{"formula": "Ti7MnFe16Si8", "sg": "#225", "xc": "r²SCAN", "net spin moment [μB per atom]": 0.09}
{"formula": "La3NdNi2Ti2O12", "sg": "#2", "xc": "r²SCAN+U", "remark": "4f moments left out", "net spin moment [μB per atom]": 0.00}
{"formula": "NaMn2Te3", "sg": "#12", "xc": "r²SCAN", "net spin moment [μB per atom]": 0.00}
{"formula": "HgBe2Te3", "sg": "#44", "xc": "r²SCAN", "net spin moment [μB per atom]": 0.00}
{"formula": "actinium nitride", "sg": "#225", "xc": "r²SCANh", "net spin moment [μB per atom]": 0.00}
{"formula": "LuHf3Be4Ge3Si", "sg": "#187", "xc": "r²SCAN", "net spin moment [μB per atom]": 0.00}
{"formula": "Tl2TiOS2", "sg": "#14", "xc": "r²SCAN+rVV10", "net spin moment [μB per atom]": 0.00}
{"formula": "Sc4Ga2O9", "sg": "#36", "xc": "HSE06", "net spin moment [μB per atom]": 0.00}
{"formula": "Ra4ThHg5", "sg": "#123", "xc": "r²SCAN", "net spin moment [μB per atom]": 0.00}
{"formula": "Mg3VO4", "sg": "#139", "xc": "r²SCAN+U", "net spin moment [μB per atom]": 0.00}
{"formula": "Nb3B2", "sg": "#127", "xc": "r²SCAN", "net spin moment [μB per atom]": 0.00}
{"formula": "Na2PdC4", "sg": "#12", "xc": "HSEsol", "net spin moment [μB per atom]": 0.00}
{"formula": "RbAl3GeSb2", "sg": "#40", "xc": "HSE06", "net spin moment [μB per atom]": 0.00}
{"formula": "Li2Ti4O9", "sg": "P-3c1", "xc": "HSE06", "net spin moment [μB per atom]": 0.00}
{"formula": "AgSn2Sb3", "sg": "#9", "xc": "r²SCAN+rVV10", "net spin moment [μB per atom]": 0.00}
{"formula": "HfCu", "sg": "#129", "xc": "r²SCAN+D4", "net spin moment [μB per atom]": 0.00}
{"formula": "YBiTe", "sg": "#129", "xc": "r²SCAN+rVV10", "net spin moment [μB per atom]": 0.00}
{"formula": "NdCr(BO3)2", "sg": "#148", "xc": "r²SCAN", "remark": "4f moments left out", "net spin moment [μB per atom]": 0.00}
{"formula": "Rb4Mg3Hg3Te8", "sg": "I222", "xc": "r²SCAN+rVV10", "net spin moment [μB per atom]": 0.00}
{"formula": "NbRuB", "sg": "#51", "xc": "r²SCAN", "net spin moment [μB per atom]": 0.00}
{"formula": "Sc2TcRu", "sg": "Fm-3m", "xc": "r²SCAN", "net spin moment [μB per atom]": 0.00}
{"formula": "CuB3P2S2", "sg": "#115", "xc": "HSE06", "net spin moment [μB per atom]": 0.00}
{"formula": "PtSeS", "sg": "#216", "xc": "HSE06", "net spin moment [μB per atom]": 0.00}
{"formula": "AlBP2", "sg": "#122", "xc": "HSE06", "net spin moment [μB per atom]": 0.00}